Simulation summary

Crystal & System & Theory & Remark & per-cell infrared absorption intensity for light polarized normal to the surface [km/mol] \\
\hline
α-cristobalite SiO2(101) with 4.9 single silanols per nm² & band of the bend of OH bonded to Si (mixed with the Si-O stretch of OH bonded to Si; motion of the slab's own bonds; the higher in wavenumber of 2 such; 4 modes per cell) at the reacting site before the step O-SiMe3* + Al2Me6 → O-Al2Me5* + SiMe4 (earlier: SiMe3(NMe2) binds at O-H and loses NMe2 as HNMe2), 1.6 nm² cell & DFT-PBEsol & not checked against measurements & 47 \\
adsorbate-free Si(111)-2×2 surface with adatoms & band of the wag of PH2 bonded to Si (one mode per cell) at the reacting site after the step PH3(g) → PH2* + H* (at an adatom and the nearest rest atom (bare Si and bare Si)), slab model with a cell area of 1.5 nm² & r2SCAN+rVV10 & not checked against measurements; the product may have lower forms & 0.0 \\